## Mg₂Ga₂O₅ (P2₁/m, #11)
r2SCAN results
magnetic moment per atom: 0.00 Bohr magnetons per atom

## LuCo3Cr4O12 (Im-3)
r2SCAN results
magnetic moment per atom: 0.00 Bohr magnetons per atom